DFT results

When the lanthanum–lutetium neutral-atom pair in isolation (lowest electronic state found, head-on collision, by centre-of-mass energy) is calculated with scalar-relativistic ωB97M-V (remark: not checked against measurements), the closest-approach distance at 1000 eV is 0.745 angstrom and the closest-approach distance at 3000 eV is 0.552 angstrom.

We ran scalar-relativistic ωB97M-V on the fluorine–barium neutral-atom pair in isolation (lowest electronic state found, head-on collision, by centre-of-mass energy) (remark: not checked against measurements) and found that its closest-approach distance at 1 eV is 1.527 angstrom, its closest-approach distance at 3 eV is 1.472 angstrom, its closest-approach distance at 10 eV is 1.344 angstrom, its closest-approach distance at 30 eV is 1.165 angstrom, its closest-approach distance at 100 eV is 0.942 angstrom and its closest-approach distance at 300 eV is 0.727 angstrom.

We ran scalar-relativistic PBE0 on the lutetium–iridium neutral-atom pair in isolation (lowest electronic state found, head-on collision, by centre-of-mass energy) (remark: not checked against measurements) and found that its closest-approach distance at 300 eV is 0.977 angstrom, its closest-approach distance at 1000 eV is 0.756 angstrom and its closest-approach distance at 3000 eV is 0.577 angstrom.

We ran scalar-relativistic PBE0 on an isolated pair of neutral Zr and Bi atoms (lowest electronic state found, head-on collision, by centre-of-mass energy) (remark: not checked against measurements; lacks spin-orbit coupling, which matters here) and found that its closest-approach distance at 1 eV is 2.112 angstrom, its closest-approach distance at 3 eV is 2.025 angstrom, its closest-approach distance at 10 eV is 1.835 angstrom, its closest-approach distance at 30 eV is 1.584 angstrom and its closest-approach distance at 100 eV is 1.273 angstrom.

We ran scalar-relativistic CCSD(T) on the aluminum–silver neutral-atom pair in isolation (lowest electronic state found, head-on collision, by centre-of-mass energy) (remark: not checked against measurements) and found that its closest-approach distance at 1000 eV is 0.525 angstrom and its closest-approach distance at 3000 eV is 0.3546 angstrom.

We ran scalar-relativistic Hartree-Fock on the hydrogen–zirconium neutral-atom pair in isolation (lowest electronic state found, head-on collision, by centre-of-mass energy) (remark: not checked against measurements) and found that its closest-approach distance at 1000 eV is 0.1812 angstrom and its closest-approach distance at 3000 eV is 0.0960 angstrom.

We ran scalar-relativistic CCSD(T) on an isolated pair of neutral As and Ru atoms (lowest electronic state found, head-on collision, by centre-of-mass energy) (remark: not checked against measurements) and found that its closest-approach distance at 1 eV is 1.731 angstrom, its closest-approach distance at 3 eV is 1.669 angstrom, its closest-approach distance at 10 eV is 1.533 angstrom, its closest-approach distance at 30 eV is 1.345 angstrom, its closest-approach distance at 100 eV is 1.104 angstrom and its closest-approach distance at 300 eV is 0.866 angstrom.

We ran scalar-relativistic PBE0 on the indium–rhenium neutral-atom pair in isolation (lowest electronic state found, head-on collision, by centre-of-mass energy) (remark: not checked against measurements; lacks spin-orbit coupling, which matters here) and found that its closest-approach distance at 1 eV is 2.136 angstrom, its closest-approach distance at 3 eV is 1.998 angstrom, its closest-approach distance at 10 eV is 1.782 angstrom, its closest-approach distance at 30 eV is 1.535 angstrom and its closest-approach distance at 100 eV is 1.239 angstrom.

When an isolated pair of neutral B and Sb atoms (lowest electronic state found, head-on collision, by centre-of-mass energy) is calculated with scalar-relativistic PBE0 (remark: not checked against measurements), the closest-approach distance at 1000 eV is 0.4025 angstrom and the closest-approach distance at 3000 eV is 0.2543 angstrom.

When the barium–thallium neutral-atom pair in isolation (lowest electronic state found, head-on collision, by centre-of-mass energy) is calculated with scalar-relativistic CCSD(T) (remark: not checked against measurements; lacks spin-orbit coupling, which matters here), the closest-approach distance at 1 eV is 2.584 angstrom, the closest-approach distance at 3 eV is 2.342 angstrom, the closest-approach distance at 10 eV is 1.999 angstrom, the closest-approach distance at 30 eV is 1.668 angstrom and the closest-approach distance at 100 eV is 1.328 angstrom.

When the cadmium–cesium neutral-atom pair in isolation (lowest electronic state found, head-on collision, by centre-of-mass energy) is calculated with scalar-relativistic MP2 (remark: not checked against measurements), the closest-approach distance at 1000 eV is 0.736 angstrom and the closest-approach distance at 3000 eV is 0.530 angstrom.

We ran scalar-relativistic Hartree-Fock on an isolated pair of neutral Al and Mn atoms (lowest electronic state found, head-on collision, by centre-of-mass energy) (remark: not checked against measurements) and found that its closest-approach distance at 3000 eV is 0.2869 angstrom.

When the gold–mercury neutral-atom pair in isolation (lowest electronic state found, head-on collision, by centre-of-mass energy) is calculated with scalar-relativistic MP2 (remark: not checked against measurements), the closest-approach distance at 1 eV is 2.156 angstrom, the closest-approach distance at 3 eV is 2.025 angstrom, the closest-approach distance at 10 eV is 1.819 angstrom, the closest-approach distance at 30 eV is 1.591 angstrom, the closest-approach distance at 100 eV is 1.312 angstrom and the closest-approach distance at 300 eV is 1.055 angstrom.

We ran scalar-relativistic r²SCAN on the sodium–titanium neutral-atom pair in isolation (lowest electronic state found, head-on collision, by centre-of-mass energy) (remark: not checked against measurements; r2SCAN's free Ti atom has a configuration that isn't the lowest in CCSD(T)) and found that its closest-approach distance at 1 eV is 2.021 angstrom, its closest-approach distance at 3 eV is 1.745 angstrom, its closest-approach distance at 10 eV is 1.430 angstrom, its closest-approach distance at 30 eV is 1.168 angstrom, its closest-approach distance at 100 eV is 0.861 angstrom and its closest-approach distance at 300 eV is 0.607 angstrom.

We ran scalar-relativistic Hartree-Fock on the hydrogen–rhenium neutral-atom pair in isolation (lowest electronic state found, head-on collision, by centre-of-mass energy) (remark: not checked against measurements) and found that its closest-approach distance at 300 eV is 0.3714 angstrom, its closest-approach distance at 1000 eV is 0.2231 angstrom and its closest-approach distance at 3000 eV is 0.1294 angstrom.

We ran scalar-relativistic r²SCAN on an isolated pair of neutral F and Kr atoms (lowest electronic state found, head-on collision, by centre-of-mass energy) (remark: not checked against measurements) and found that its closest-approach distance at 1000 eV is 0.4354 angstrom and its closest-approach distance at 3000 eV is 0.284 angstrom.